MgPtPd4 [Cmmm]; hybrid DFT (HSE06); electronic density of states near the Fermi level (within about 0.4 eV) 0.660 states/eV per atom
ScTi2Ru3 [P4/mmm]; DFT (PBEsol); lowest optical phonon frequency at Γ (imaginary shown as negative) 106.6 cm⁻¹
scandium monosulfide [P63/mmc], W_Sc center, site fraction 1/16; r²SCAN+rVV10; substitution energy E_sub 5.3 eV
MnSeTe [P3m1]; hybrid DFT (HSE06); computed electronic band gap 0.0 eV
(100) Al3PAs2 surface [Cmc21], film 11.9 angstroms in thickness; HSE12 (remark: doubtful: it includes the strain energy of another functional's geometry); γ_surf 0.8 J/m2
palladium silicide [P31m], As_Pd center (4-fold site), site fraction 1/18; TM (remark: doubtful: it relaxed to a cell whose proportions differ from the given one's by over 8%); electronic density of states near the Fermi level (within about 0.4 eV) 0.222 states/eV per atom
Mn2Fe2Ni3 [R3m], Re_Mn center (next to 6 Mn and 6 Ni), 25% Re-doped; DFT (r2SCAN); electronic density of states near the Fermi level (within about 0.4 eV) 0.823 states/eV per atom; spin polarization P close to the Fermi level -46.82 %; total spin moment ms of the cell 25.84 μ_B; maximum site-projected spin moment 3.573 μ_B
LaAgSb2 [P4/nmm], v_Sb⁰ center (4-fold site), 32 atoms per supercell; DFT (PBEsol) (remark: doubtful); electronic density of states near the Fermi level (within about 0.4 eV) 0.266 states/eV per atom
LaIrSiP [P4/nmm], Co_Ir center, site fraction 1/8; DFT (r2SCAN); unit cell dimension a 4.135 Å; unit cell dimension c 9.301 Å; avg. dopant–NN distance (4 neighbors) 2.324 Å; lattice volume change on a per-atom basis -0.722 %
indium germanate [Fd-3m], Na_Ge center, site fraction 1/8; HSE12s; computed max. energy gap near EF 1.524 eV; computed occupied-unoccupied gap 0.325 eV; total spin moment ms of the cell 3 μ_B; maximum site-projected spin moment 0.479 μ_B; vs measured: undoped In2Ge2O7 (C2/m): band gap = 4.43 eV
MnPt4Co5 [P4/m]; DFT (r2SCAN); magnetization M 1.5 μB per atom
FeAs4 [C2/m], (001) surface, 13.9 Å film; rev-vdW-DF2; electronic density of states near the Fermi level (within about 0.2 eV) 0.418 states/eV per atom
In4GaP5 [I-4], (100) surface, 9.1 Å film; DFT (PBEsol); VBM depth below vacuum 4.7 eV
ordered Zr0.5Ti0.5Ge2O6 [C2], v_Ge⁰ center (site 1 of 2), 36 atoms per supercell; vdW-DF; total spin moment ms of the cell 2 μ_B; maximum site-projected spin moment 0.732 μ_B
Mo3Si4Ge2 [C2]; vdW-DF3-opt1; ΔE_mix vs. P6222 MoSi2 and P6222 MoGe2 23.16 meV atom⁻¹
CaPt2AlSi [P4/nmm]; DFT (PBEsol); electronic density of states near the Fermi level (within about 0.4 eV) 0.537 states/eV per atom